formula & space group & system & theory & remark & result & observed \\
\hline
rhombohedral BiFeO3 & R3c & -1.5% uniaxial strain along [0001], other dimensions held & r2SCAN meta-GGA & - & max. atomic spin moment ms 3.875 Bohr magnetons & unstrained BiFeO3 (R3c): ordered moment 3.8 μB (for Fe, approximate) \\
MgTiRuIr & F-43m & - & HSE06 hybrid DFT & - & calculated band gap Eg 0.0 eV & - \\
Si7C5 & P31m & - & GGA-PBEsol & - & compression modulus 185 GPa & - \\
SrCaRh2Zn & Imm2 & - & PBEsol+DMFT & - & largest long-lived d-shell local moment in the paramagnetic state 0.051 Bohr magnetons; largest instantaneous d-shell magnetic moment 0.969 Bohr magnetons; mass enhancement m*/m 1.089 & - \\
α-PtO2 & P-3m1 & - & rVV10 & - & V/N 12 A^3/atom & - \\
AgBC4N4 & P-43m & -3% strain along the [001] axis, no transverse cell relaxation & DFT-LDA & - & elastic strain energy 3.109 meV per atom; tension-positive uniaxial stress -1.868 GPa & - \\
In2SnBi2 & C2/m & - & BLYP & doubtful & DOS near EF (about ±0.2 eV) 0.355 states/eV per atom & - \\
La2SSeH2 & P-3m1 & keeping the Y2SSeH2 lattice & r2SCAN meta-GGA & - & frequency of the lowest Γ-point optical mode (negative values denote imaginary frequencies) 123.0 cm^-1; relative permittivity εr (electronic contribution, averaged over directions) 7.594; n∞ (orientational average) 2.756; birefringence n∥ − n⊥ relative to the optic axis -0.039 & - \\